First-principles data

Q: What does WC give for monoclinic Al3AsB2GaP5 [Cm] (remark: doubtful: it includes the strain energy of another functional's geometry)?
A: The ΔH_mix relative to GaAl3B2P6 (Cm) and GaAl3B2As6 (Cm) is -6.863 meV per atom.